PBEsol gives the polar Pca2₁ phase of HfO2 with 9.38 cat.% Mg and compensating vacancies on 4.69% of O sites (no applied stress, one SQS realization with cell contents Hf29Mg3O61) (remark: not checked against measurements; uncertain, as one strain is very soft) a polycrystalline bulk modulus in the Hill approximation of 193 GPa and a Hill shear modulus, GH of 83 GPa. r²SCAN predicts that La,F-codoped polar orthorhombic HfO2 (Pca2₁) with La on 6.25% of cation sites and F on 3.12% of anion sites (no applied stress, one SQS realization with cell contents Hf30La2O62F2) (remark: not checked against measurements) has a polycrystalline bulk modulus in the Hill approximation of 205 GPa and a Hill shear modulus, GH of 104 GPa. LDA gives the polar Pca2₁ phase of Hf0.5Zr0.5O2 with 9.38 cat.% Be and compensating vacancies on 4.69% of O sites (no applied stress, one SQS realization with cell contents Zr15Hf14Be3O61) (remark: not checked against measurements) a polycrystalline bulk modulus in the Hill approximation of 205 GPa and a Hill shear modulus, GH of 90 GPa. r2SCAN+rVV10 gives monoclinic P21/c HfO2 co-doped with La (6.25%) and Mo (3.12%) on the cation sublattice (no applied stress, one SQS realization with cell contents Hf29La2MoO64) (remark: not checked against measurements) a polycrystalline bulk modulus in the Hill approximation of 159 GPa and a Hill shear modulus, GH of 90 GPa. r2SCAN+rVV10 predicts that Y,Mo-codoped polar orthorhombic ZrO2 (Pca2₁) with 12.5% Y and 6.25% Mo on the cation sites (no applied stress, one SQS realization with cell contents Zr26Y4Mo2O64) (remark: not checked against measurements; uncertain, as one strain is very soft) has a polycrystalline bulk modulus in the Hill approximation of 180 GPa and a Hill shear modulus, GH of 93 GPa. LDA predicts that Nb,N-codoped polar orthorhombic Hf0.5Zr0.5O2 (Pca2₁) with Nb on 6.25% of cation sites and N on 3.12% of anion sites (no applied stress, one SQS realization with cell contents Hf15Zr15Nb2O62N2) (remark: not checked against measurements) has a polycrystalline bulk modulus in the Hill approximation of 231 GPa and a Hill shear modulus, GH of 114 GPa. r²SCAN predicts that polar orthorhombic (Pca21) Hf0.5Zr0.5O2 with Al on 6.25% of the cation sites, compensating vacancies on 1.56% of the O sites and uncompensated vacancies on 3.12% of the O sites (stress-free, one quasi-random Hf15Zr15Al2O61 cell) (remark: not checked against measurements; uncertain, as one strain is very soft) has a polycrystalline bulk modulus in the Hill approximation of 189 GPa and a Hill shear modulus, GH of 85 GPa. PBEsol gives Ga,Nb-codoped polar orthorhombic HfO2 (Pca2₁) with 12.5% Ga and 12.5% Nb on the cation sites (no applied stress, one SQS realization with cell contents Hf24Ga4Nb4O64) (remark: not checked against measurements; uncertain, as one strain is very soft) a polycrystalline bulk modulus in the Hill approximation of 167 GPa and a Hill shear modulus, GH of 90 GPa. r2SCAN+rVV10 gives polar orthorhombic (Pca21) ZrO2 with Ce on 25% of the cation sites (no applied stress, one SQS realization with cell contents Zr24Ce8O64) (remark: not checked against measurements; the polar phase is strongly distorted) a polycrystalline bulk modulus in the Hill approximation of 209 GPa and a Hill shear modulus, GH of 87 GPa. r2SCAN+rVV10 predicts that monoclinic (P21/c) ZrO2 with Si on 6.25% of the cation sites, with the dopants filling adjacent cation planes in turn, normal to the polar phase's b axis (stress-free, Zr30Si2O64 cell) (remark: not checked against measurements; the monoclinic phase is strongly distorted) has a polycrystalline bulk modulus in the Hill approximation of 199 GPa and a Hill shear modulus, GH of 87 GPa. LDA predicts that Hf0.5Zr0.5O2 in the polar orthorhombic Pca2_1 structure with Al replacing 12.5% and Ti replacing 6.25% of the cations, charge-balanced by vacancies on 3.12% of the O sites (no applied stress, one SQS realization with cell contents Hf13Zr13Al4Ti2O62) (remark: not checked against measurements; a more distorted form of the stress-free polar phase is lower; uncertain, as one strain is very soft) has a polycrystalline bulk modulus in the Hill approximation of 147 GPa and a Hill shear modulus, GH of 75 GPa. PBEsol predicts that polar orthorhombic (Pca21) HfO2 with Bi on 12.5% of the cation sites and compensating vacancies on 3.12% of the O sites (stress-free, one quasi-random Hf28Bi4O62 cell) (remark: not checked against measurements) has a polycrystalline bulk modulus in the Hill approximation of 175 GPa and a Hill shear modulus, GH of 82 GPa. LDA predicts that Al,Ta-codoped polar orthorhombic ZrO2 (Pca2₁) with 3.12% Al and 3.12% Ta on the cation sites (no applied stress, one SQS realization with cell contents Zr30AlTaO64) (remark: not checked against measurements) has a polycrystalline bulk modulus in the Hill approximation of 218 GPa and a Hill shear modulus, GH of 107 GPa. HSE06 predicts that the polar Pca2₁ phase of Hf0.5Zr0.5O2 with 9.38 cat.% Pb and compensating vacancies on 4.69% of O sites (no applied stress, one SQS realization with cell contents Zr15Hf14Pb3O61) (remark: not checked against measurements) has a polycrystalline bulk modulus in the Hill approximation of 157 GPa and a Hill shear modulus, GH of 83 GPa. PBEsol gives polar orthorhombic (Pca21) ZrO2 with Ce on 6.25% of the cation sites, with the dopants filling adjacent cation planes in turn, normal to the polar phase's c axis (stress-free, Zr30Ce2O64 cell) (remark: not checked against measurements) a polycrystalline bulk modulus in the Hill approximation of 205 GPa and a Hill shear modulus, GH of 99 GPa. r2SCAN+rVV10 gives monoclinic (P21/c) Hf0.75Zr0.25O2 with Sr on 6.25% of the cation sites and compensating vacancies on 3.12% of the O sites (stress-free, one quasi-random Hf23Zr7Sr2O62 cell) (remark: not checked against measurements) a polycrystalline bulk modulus in the Hill approximation of 166 GPa and a Hill shear modulus, GH of 92 GPa. LDA predicts that polar orthorhombic (Pca21) HfO2 with V on 3.12% of the cation sites and N on 1.56% of the anion sites (stress-free, one quasi-random Hf31VO63N cell) (remark: not checked against measurements) has a polycrystalline bulk modulus in the Hill approximation of 225 GPa and a Hill shear modulus, GH of 116 GPa. LDA predicts that polar orthorhombic (Pca21) HfO2 with Ni on 6.25% of the cation sites and compensating vacancies on 3.12% of the O sites (stress-free, one quasi-random Hf30Ni2O62 cell) (remark: not checked against measurements; the gap is narrow, which makes responses unsure) has a polycrystalline bulk modulus in the Hill approximation of 225 GPa and a Hill shear modulus, GH of 103 GPa. r²SCAN predicts that polar orthorhombic (Pca21) HfO2 with Sr on 6.25% of the cation sites and compensating vacancies on 3.12% of the O sites, with the dopants filling adjacent cation planes in turn, normal to the polar phase's b axis (stress-free, Hf30Sr2O62 cell) (remark: not checked against measurements) has a polycrystalline bulk modulus in the Hill approximation of 185 GPa and a Hill shear modulus, GH of 98 GPa. r²SCAN gives HfO2 in the polar orthorhombic Pca2_1 structure with La replacing 6.25% and Ce replacing 3.12% of the cations, charge-balanced by vacancies on 1.56% of the O sites (no applied stress, one SQS realization with cell contents Hf29La2CeO63) (remark: not checked against measurements) a polycrystalline bulk modulus in the Hill approximation of 201 GPa and a Hill shear modulus, GH of 101 GPa. r²SCAN gives polar orthorhombic (Pca21) ZrO2 with Sn on 6.25% of the cation sites and uncompensated vacancies on 1.56% of the O sites (stress-free, one quasi-random Zr30Sn2O63 cell) (remark: not checked against measurements) a polycrystalline bulk modulus in the Hill approximation of 182 GPa and a Hill shear modulus, GH of 97 GPa. LDA gives the polar Pca2₁ phase of Hf0.5Zr0.5O2 with 6.25 cat.% Sc and compensating vacancies on 1.56% of O sites (no applied stress, one SQS realization with cell contents Hf15Zr15Sc2O63) (remark: not checked against measurements) a polycrystalline bulk modulus in the Hill approximation of 228 GPa and a Hill shear modulus, GH of 108 GPa. r²SCAN predicts that Pca2₁ Hf0.25Zr0.75O2 (no applied stress, one SQS realization with cell contents Zr24Hf8O64) (remark: not checked against measurements) has a polycrystalline bulk modulus in the Hill approximation of 210 GPa and a Hill shear modulus, GH of 110 GPa. HSE06 predicts that In,Ta-codoped polar orthorhombic ZrO2 (Pca2₁) with 3.12% In and 3.12% Ta on the cation sites (no applied stress, one SQS realization with cell contents Zr30InTaO64) (remark: not checked against measurements) has a polycrystalline bulk modulus in the Hill approximation of 203 GPa and a Hill shear modulus, GH of 107 GPa.